Calculated properties

PET-OMAD-S (machine-learned potential) gives CuIn (space group C2/m) a ΔEf of 0.0 eV atom⁻¹.